CuAg in P21/m
functional: DFT-HSE06
bulk modulus K: 102 GPa

Be2HgTe3 in Imm2
functional: PET-OMAD-S (machine-learned potential)
bulk modulus K: 52 GPa

NiV8 in I4/mmm
functional: DFT-PBEsol
bulk modulus K: 204 GPa

AsPt in P63/mmc
functional: PET-OMat-S (machine-learned potential)
bulk modulus K: 140 GPa